NV⁻ in 3C-SiC with cap Ge and side Sn and back Sn at (−2, +2, +2)% strain; VASP (PBE); zero-field splitting parameter D: 1773 MHz; rhombic zero-field splitting parameter E: 47.5 MHz; isotropic hyperfine coupling of ¹³C at C1: 116 MHz; carbon-13 dipolar hyperfine constant b at the C1 site: 16.7 MHz